Calculated properties

The initial uptake of tricarbonyl(trimethylenemethane)ruthenium after the inhibitor HCOOH (100 Pa; a full layer wherever it stays) on bare TiN(100) versus amorphous Si3N4 with 4.3 NH2 and 4.3 NH per nm² (precursor at 10 Pa) was studied in transition-state theory on rev-vdW-DF2//r2SCAN+rVV10 (no better than guessing on published processes) (remark: this method missed its lab check on sticking probabilities; first steps on ideal surfaces, not a film's selectivity; one patch of a glass that a learned potential made; the limits are for a further step that takes 1 s or no time; the slab has a lower form; this approach missed its lab check on selectivity; uptake on Si3N4 is rough; uptake on TiN(100) is rough), where its lower bound on log10 of the TiN(100):Si3N4 uptake-rate ratio at 150 °C equals -12.1, its lower bound on log10 of the TiN(100):Si3N4 uptake-rate ratio at 250 °C equals -9.8, its lower bound on log10 of the TiN(100):Si3N4 uptake-rate ratio at 350 °C equals -8.2, its upper limit of the common logarithm of the ratio of the uptake rate on the (100) surface of TiN to that on Si3N4 at 150 °C equals -2.7, its upper limit of the common logarithm of the ratio of the uptake rate on the (100) surface of TiN to that on Si3N4 at 250 °C equals -0.8 and its upper limit of the common logarithm of the ratio of the uptake rate on the (100) surface of TiN to that on Si3N4 at 350 °C equals -0.7.